With r2SCAN, we obtain for the (112̄2) hexagonal Nb₅Si₃ surface (P6₃/mcm) a workfunction of 4.12 eV. Calculations on trigonal ordered CdTe₀.₂Se₀.₈ (P3m1) with r2SCAN yield a formation enthalpy of -0.71 eV per atom. With r2SCAN, we obtain for tetragonal Ba₂AgInO₄ (P4/mmm) a ρ_calc of 6.27 g/cc, an E_compound − E_competing phases of 14 meV atom⁻¹ and an energy of cohesion of 4.64 eV per atom. Calculations on rhombohedral UNbC₂ (R3̄m) with r2SCAN yield a shear modulus G of 140 GPa and a Young modulus of 346 GPa. Calculations on trigonal SrBPO₅ (P3₁21) with derived from DFT (r2SCAN) yield a band gap of the r2SCAN starting point for G0W0 of 6.28 eV. With r2SCAN, we obtain for B1 CaPo a net magnetization of 0.00 Bohr magnetons per atom. With r2SCAN, we obtain for tetragonal CaZrSb (P4/nmm) a net magnetization of 0.00 Bohr magnetons per atom. With r2SCAN, we obtain for the (001) monoclinic GeMoO₄ surface (C2/m) a workfunction of 5.16 eV.